crystal & case & functional & remark & shortest bond from adsorbate Br to surface Ti [Å] \\
\hline
HBr on unpassivated, bare Ti(0001) & molecularly adsorbed at 0.84 per nm² & RPBE & the slab's magnetism is unchecked; at best metastable, as a reacted form is lower in r2SCAN+rVV10 & 2.94 \\